Simulation summary

formula	space group	theory	result
Nd2Co7B3	P6/mmm, no. 191	DFT-r2SCAN	mean Bader charge (Nd) 1.41 e; mean Bader charge (Co) -0.19 e; mean Bader charge (B) -0.51 e
Rb2SrPuO4	P2/m, no. 10	DFT-r2SCAN	energy above hull 0.0 meV/atom; cohesive energy 4.86 eV/atom; density 6.34 g/cm³; formation energy with spin-orbit coupling -2.634 eV/atom